Computed values

[RPBE ΔSCF on r²SCAN+rVV10 geometries] Ta(110) (clean surface), surface Ta atom (bonded to H and 10 Ta; level with the adsorbate-free surface's top heavy atom; one of 2 alike) beside the adsorbed product of the step NH2* → NH* + H* (earlier: NH2 is adsorbed alone), areal coverage of 0.81 per square nanometer (remark: the product may have lower forms): BE(Ta 4f7/2) relative to the Fermi edge with single-line experimental calibration = 21.91 eV, Ta 4f7/2 CLS relative to the substrate component = 0.34 eV
[PBEsol ΔSCF on r²SCAN+rVV10 geometries] bare, distorted (100) surface of cubic TaN, surface Ta atom (bonded to 5 N, and to N of the adsorbate; 0.3 Å below the adsorbate-free surface's top heavy atom) beside intact adsorbed NO, areal coverage of 0.65 per square nanometer (remark: its lab check passed, but had no case like this; the thin slab distorts; the surface is metastable, as it has a lower form; the slab is probably too thin, so it may be 0.4 eV off; its calibration, in a metal, may not carry over; a bond of the surface opens): BE(Ta 4f7/2) relative to the Fermi edge with single-line experimental calibration = 23.90 eV